Formula	Space group	System	Theory	Remark	Result
Ta$_{5}$Rh	P4/mmm	-	HSE06	doubtful: it includes the strain energy of another functional's geometry	energy of formation -0.25 eV/atom
Nb2VMo	Fm-3m	(110) surface, 6.7 Å film	HSE06	-	work function 4.77 eV
Cd$_{2}$Zn$_{2}$SSe$_{3}$	Amm2	neutral Zn vacancy defect (v$_{\mathrm{Zn}}$) (next to 4 Se), 32 atoms/cell	r2SCAN	doubtful: the moment doesn't fit the electron count, so bands are partly filled on this k-mesh	net spin moment of the cell 1.161 μB; largest spin moment on one atom 0.199 μB
(10-10)-oriented La$_{2}$RuIr$_{3}$ surface	P6$_{3}$/mmc	14.1 Å thin film	BLYP	-	work function 1.72 eV